Calculated properties

orthorhombic K2SiAsP (No. 46), -1.6% uniaxial strain along [001] by HSE => longest distance from As to its first shell of neighbours 2.371 Å, mean transverse strain 0.338 %
monoclinic PbAs (No. 12), -3% uniaxial strain along [001] by r²SCAN+rVV10 => longest distance from As to its first shell of neighbours 2.424 Å, mean transverse strain 0.782 %
In4GaAsSb4 (Imm2) by r²SCAN => longest distance from As to its first shell of neighbours 2.691 Å
orthorhombic ordered InAs0.375Sb0.625 (No. 21) by r²SCAN => longest distance from As to its first shell of neighbours 3.216 Å
Al5N3PAs (Imm2), -0.5% biaxial strain in the (010) plane by r²SCAN => longest distance from As to its first shell of neighbours 2.344 Å
KLaAs (Imm2), at 6 GPa by r²SCAN => longest distance from As to its first shell of neighbours 3.298 Å, change in volume -12.60 %
monoclinic In3Al2As2Sb3 (No. 8), -2% biaxial strain in the (001) plane by HSE => longest distance from As to its first shell of neighbours 2.666 Å, strain normal to the (001) plane 1.680 %
monoclinic Ga7P2As3Sb2 (No. 8), at 2 GPa by r²SCAN => longest distance from As to its first shell of neighbours 2.461 Å, change in volume -2.788 %